Computed values

According to r2SCAN+rVV10, C in P63/mmc (graphitic structure, in tension along [2-1-10], other stresses relaxed) has a separation of the neighboring carbon atoms pulled apart most under tensile loading to 12.5% strain of 1.542 angstrom, a separation of the neighboring carbon atoms pulled apart most under tensile loading to 15% strain of 1.571 angstrom, a separation of the neighboring carbon atoms pulled apart most under tensile loading to 17.5% strain of 1.601 angstrom, a separation of the neighboring carbon atoms pulled apart most under tensile loading to 18.8% strain of 1.616 angstrom, a separation of the neighboring carbon atoms pulled apart most under tensile loading to 19.4% strain of 1.623 angstrom and a separation of the neighboring carbon atoms pulled apart most under tensile loading to 20% strain of 1.631 angstrom.